Computed values

We ran ωB97M-V/SMD//B3LYP-D4 on the aqueous cleavage of the Ge-Ge bond of GeH(GeH3)(OH)-GeH3 (a cluster model of germanium) by water (helped by H3PO4) (3 further explicit waters, etchant at 1 mol/L, direct path with no adduct) (remark: this method missed its lab check; the change with temperature is unreliable; ωB97M-V's barriers for Ge and SiGe are far above those from measured etch rates) and found that its Gibbs energy barrier at 80 °C (largest rise from the reactants or any minimum reached first) is 160.4 kJ/mol, its log10 of the Eyring rate per bond in s⁻¹ (80 °C, 1 mol/L of etchant) is -10.9, its Gibbs energy barrier at 160 °C (largest rise from the reactants or any minimum reached first) is 176.7 kJ/mol and its log10 of the Eyring rate per bond in s⁻¹ (160 °C, 1 mol/L of etchant) is -8.4.

When the reaction in which HF2⁻ cleaves the Mo–N bond of MoO2(OH)-NHMoO2OH, a model fragment of an oxidised molybdenum nitride surface, in an aqueous medium (pathway with the entering group first bound to the metal, at 1 M etchant with 3 more explicit waters) is calculated with ωB97M-V/SMD//B3LYP-D4 (remark: this method missed its lab check; the change with temperature is unreliable; another path, with a much lower barrier, may be taken instead; the metal has fewer neighbors than in many solids, so may react far more easily than its film; the metal may hold too few waters; ωB97M-V's barriers on metals are below measured ones; forms with a further bridge, which can be much lower, were left out), the Gibbs energy barrier at 80 °C (largest rise from the reactants or any minimum reached first) is 21.6 kJ/mol and the log10 of the Eyring rate per bond in s⁻¹ (80 °C, 1 mol/L of etchant) is 9.7.

When Si-N bond scission by aqueous HCl in Si(NH2)2F-NHSiH3 (a model cluster for Si3N4) (with 3 extra water molecules treated explicitly, 1 mol L⁻¹ preassembled etchant, via an associative pathway) is calculated with ωB97M-V/SMD//B3LYP-D4 (remark: this method missed its lab check; the change with temperature is unreliable; probably overstates the barrier, as another protonated group would leave first; another of the molecules may react from a side branch more easily; ωB97M-V's Si-N barriers are far below those from measured etch rates), the Gibbs energy barrier at 80 °C (largest rise from the reactants or any minimum reached first) is 74.0 kJ/mol and the log10 of the Eyring rate per bond in s⁻¹ (80 °C, 1 mol/L of preassociated etchant) is 1.9.

When the aqueous etch step in which acetic acid breaks the Mo-O bond of the MoO3 model cluster MoO2(OH)-OMoO2OH (pathway with the entering group first bound to the metal, at 1 M etchant with 3 more explicit waters) is calculated with ωB97M-V/SMD//B3LYP-D4 (remark: this method missed its lab check; the change with temperature is unreliable; the metal has fewer neighbors than in many solids, so may react far more easily than its film; the metal may hold too few waters; ωB97M-V's barriers on metals are below measured ones; forms with a further bridge, which can be much lower, were left out), the Gibbs energy barrier at 80 °C (largest rise from the reactants or any minimum reached first) is 44.1 kJ/mol and the log10 of the Eyring rate per bond in s⁻¹ (80 °C, 1 mol/L of etchant) is 6.4.

When the aqueous cleavage of the Si-Si bond of Si(NH2)3-SiH3 (a cluster model of silicon-rich nitride) by water (3 additional explicit water molecules, pure water, associative mechanism) is calculated with ωB97M-V/SMD//B3LYP-D4 (remark: this method missed its lab check; the change with temperature is unreliable), the Gibbs energy barrier at 80 °C (largest rise from the reactants or any minimum reached first) is 82.2 kJ/mol, the log10 of the Eyring rate per bond in s⁻¹ (80 °C, in pure water) is 0.7, the Gibbs energy barrier at 160 °C (largest rise from the reactants or any minimum reached first) is 95.6 kJ/mol and the log10 of the Eyring rate per bond in s⁻¹ (160 °C, in pure water) is 1.4.

We ran ωB97M-V/SMD//B3LYP-D4 on the aqueous oxidation of the Si-P bond of Si(OH)3-PH2 (a cluster model of phosphorus-doped silicon) by H2O2 (stepwise oxidation mechanism, 3 additional explicit waters, etchant concentration 1 mol/L) (remark: this method missed its lab check; the change with temperature is unreliable; a lower path may exist) and found that its Gibbs energy barrier at 80 °C (largest rise from the reactants or any minimum reached first) is 125.8 kJ/mol and its log10 of the Eyring rate per bond in s⁻¹ (80 °C, 1 mol/L of etchant) is -5.7.

We ran ωB97M-V/SMD//B3LYP-D4 on the wet-etch step hydrolysing the Si-H bond of Si(GeH3)3-H (SiGe cluster model) with water and assisting H3PO4 (adduct-free direct pathway, 1 M etchant, 3 added explicit waters) (remark: this method missed its lab check; the change with temperature is unreliable) and found that its Gibbs energy barrier at 80 °C (largest rise from the reactants or any minimum reached first) is 159.1 kJ/mol, its log10 of the Eyring rate per bond in s⁻¹ (80 °C, 1 mol/L of etchant) is -10.7, its Gibbs energy barrier at 160 °C (largest rise from the reactants or any minimum reached first) is 175.8 kJ/mol and its log10 of the Eyring rate per bond in s⁻¹ (160 °C, 1 mol/L of etchant) is -8.2.

When the Si-Si bond oxidation of Si(OH)3-Si(SiH3)(GeH3)2 (SiGe cluster model) by HO2⁻ in aqueous solution (stepwise oxidation mechanism, 3 additional explicit waters, etchant concentration 1 mol/L) is calculated with ωB97M-V/SMD//B3LYP-D4 (remark: this method missed its lab check; the change with temperature is unreliable), the Gibbs energy barrier at 80 °C (largest rise from the reactants or any minimum reached first) is 35.2 kJ/mol and the log10 of the Eyring rate per bond in s⁻¹ (80 °C, 1 mol/L of etchant) is 7.7.